DFT results

Formula	Case	Theory	Remark	Separation between the Zn under attack and the departing O [Å]	Zn–O_mol distance at the attacked Zn [Å]	Distance d(O–H) between the molecule's O and the H being transferred [Å]	Leaving O–transferred H separation [Å]
a-Zn2SiO4	reaction Zn-O + H2O → Zn-OH + H-O of one molecule with one Zn-O bond, at one 1.88 Å bond picked for a low transition state, with the attacked Zn bonded to 5 O, and the leaving O to 1 Si and 1 Zn at an angle of 145° to the bond, in the product	r2SCAN+rVV10	a learned potential made the glass; other bonds change too; the molecule falls apart with no barrier	3.03	1.91	2.54	1.00